Computed values

Q: What does DFT-PBEsol give for ordered Al$_{0.75}$Ga$_{0.25}$As [Pm$\bar{3}$m] (remark: doubtful: it includes the strain energy of another functional's geometry)?
A: The energy of mixing from AlAs and GaAs in the Fm-3m structure is 1.996 meV/atom.